First-principles data

| Crystal | Space group | System | Theory | Remark | Result |
|---|---|---|---|---|---|
| rhombohedral tricalcium silicate | - | +0.5% axial strain in the [0001] direction | PBEsol | without LO-TO splitting | highest optical phonon frequency at Γ 941 cm^-1 |
| trigonal Sn2HfSSe5 | P3m1 | - | r2SCAN | - | computed VBM–CBM gap 0.9 eV |